First-principles data

crystal  space group  case  method  result
tetragonal BiIn9Sn2  P4/mmm  point defect In_Sn^{0}, 24 atoms/cell  PBEsol  electronic DOS in a window of about ±0.4 eV centered on the Fermi energy 0.496 states/eV per atom
tetragonal Ba2Nb5O9  P4/mmm  point defect Ru_Nb (5-fold site), sublattice concentration 1/10  HSE06  electronic DOS in a window of about ±0.4 eV centered on the Fermi energy 0.140 states/eV per atom
tetragonal Ge4SiSn  I-4m2  -  PET-OMat-S (machine-learned potential)  V/N 25.2 Å^3/atom
monoclinic ordered Ba0.75Ca0.25  C2/m  point defect La_Ca, sublattice concentration 1/8  PBEsol  electronic DOS in a window of about ±0.4 eV centered on the Fermi energy 1.738 states/eV per atom
tetragonal InNbZr2  P4/mmm  (110)-oriented surface, film thickness 12.4 Å  optB86b-vdW  electronic DOS in a window of about ±0.2 eV centered on the Fermi energy 1.210 states/eV per atom
VRu4Si3  P4/mmm  -  optB88-vdW  electronic DOS in a window of about ±0.4 eV centered on the Fermi energy 0.525 states/eV per atom; near-EF spin polarization 56.96 %; largest local spin magnetic moment μ_spin 1.021 Bohr magnetons
monoclinic AlO4W  C2/m  point defect Na_Al, sublattice concentration 1/6  HSE06  calculated max. energy gap near EF 2.690 eV; calculated energy gap between occupied and unoccupied states 2.690 eV
monoclinic Cl4F2K2Ru  C2/m  point defect Cs_K, sublattice concentration 1/8  PBEsol  calculated max. energy gap near EF 1.032 eV; calculated energy gap between occupied and unoccupied states 0.149 eV